Computed values

At the r2SCAN+rVV10 level, monoclinic copper selenide Cu2Se3 in P21/m, monoclinic shows a magnetic moment per atom of 0.00 μB/atom.

At the r2SCAN level, K2BaSrO3 in R3m (no spin) shows a volume of 20.5 Å³/atom.

At the r2SCAN+rVV10 level, NiScSe in I4/mmm shows a magnetic moment per atom of 0.00 μB/atom.

According to r2SCAN, the (210) surface of MnP-type FeAs in Pnma has a specific surface energy of 1.09 J m⁻².